DFT results

crystal  symmetry  theory  result
Be3HgS4  P-43m  MS-PBEl  formation energy per atom -0.74 eV atom⁻¹
trigonal Nb3ScC2P2  P3m1, no. 156  MACE-MPA-0 (machine-learned potential)  volume 14.0 Å³/atom
triclinic Ti3HfCN2  P1, no. 1  r2SCAN+rVV10  density of states within about 0.4 eV of the Fermi energy 0.337 states/eV per atom
cubic ZrHf3N4  Pm-3m, no. 221  LAK  formation energy per atom -1.81 eV atom⁻¹